First-principles data

crystal	space group	case	method	result
AsAuCa	P-6m2, no. 187	uniaxial strain ∥ [1-100]: +4.5%	MN12-SX	average DOS within approximately ±0.2 eV of the Fermi level 0.145 states/eV per atom
AgCu	R-3m, no. 166	lattice parameters set to PtCu values	optPBE-vdW	average DOS within approximately ±0.2 eV of the Fermi level 0.281 states/eV per atom; ⟨vF⟩ 12.43 10⁵ m/s; Drude plasma energy ħω_p averaged over directions 9.033 eV; intraband plasma energy for polarisation parallel to the basal plane 9.088 eV; c-axis Drude plasma frequency 8.923 eV; orientationally averaged ρλ figure of merit 7.617 10⁻¹⁶ Ω m²
Al2STe	R3m, no. 160	lattice parameters set to Ga2TeS values	OFR2	average DOS within approximately ±0.2 eV of the Fermi level 0.246 states/eV per atom; ⟨vF⟩ 6.377 10⁵ m/s
AlAsTe2	R3m, no. 160	lattice parameters set to TlAsTe2 values	LAK	average DOS within approximately ±0.2 eV of the Fermi level 0.166 states/eV per atom; ⟨vF⟩ 4.884 10⁵ m/s
CuMgTiZn	F-43m, no. 216	(110) in-plane biaxial strain of +3%	r²SCAN	average DOS within approximately ±0.2 eV of the Fermi level 0.512 states/eV per atom; ⟨vF⟩ 4.323 10⁵ m/s; elastic strain energy 17.26 meV per atom; mean in-plane stress σ∥ (positive = tensile) 5.681 GPa
Ba2LaO6Zr	C2/m, no. 12	-	optB88-vdW	average DOS within approximately ±0.2 eV of the Fermi level 1.100 states/eV per atom
TiNbPtAl5	Pmm2	-	mBEEF	average DOS within approximately ±0.2 eV of the Fermi level 0.472 states/eV per atom
PtRu7	P-6m2, no. 187	-	PBEsol	average DOS within approximately ±0.2 eV of the Fermi level 0.842 states/eV per atom; VRH shear modulus G 181.4 GPa; polycrystalline Young's modulus (Hill) 461.5 GPa; second-order elastic constant C11 597.2 GPa; second-order elastic constant C12 216.5 GPa; second-order elastic constant C13 191.7 GPa